Computed values

According to rev-vdW-DF2, the elementary step CCHCHCC* + * → CHCC* + CHC* on Si-terminated Mo₅Si₃(110) has a C-C distance in the transition state (breaking bond) of 2.21 Å, a magnitude of the transition state's imaginary frequency (rigid slab) of 307 cm-1, a net Bader charge on the adsorbate in the transition state of -2.79 e and a zero-point correction to the forward barrier of -0.11 eV.